Simulation summary

Q: What does r2SCAN meta-GGA give for In4Al2PSb5 in #156 (on the lattice of Ga4Al2PSb5)?
A: The nearest-neighbor distance averaged over all atoms is 2.585 angstrom and the average distance from the In site to its 4 nearest neighbors is 2.660 angstrom.